DFT results

Within HSE06-D3(BJ)//r2SCAN+rVV10, the reaction O-H* + RuCp2 → O-Ru(C5H5)* + CpH (RuCp2 = bis(cyclopentadienyl)ruthenium) at a full inhibitor layer of (dimethylamino)trimethylsilane (bound by SiMe3(NMe2) + H* → SiC3H9* + C2H7N; 2.8 per nm²), less one molecule per cell, on amorphous SiO2 surface with an OH density of 4.1 nm⁻² (cell footprint 1.45 nm²) (remark: not checked against measurements; one patch of a glass that a learned potential made; the slab has a lower form) is found to have a TS energy relative to separated reactants of 1.78 eV, an E_a from the adsorbed state of 2.56 eV, an inhibitor-induced shift in transition-state energy (inhibited minus uninhibited surface, each at its best site) of 1.01 eV, a reaction energy with the products still adsorbed, referenced to the separated reactants of 0.81 eV and an overall energy change of reaction from isolated reactants to isolated products of 2.16 eV.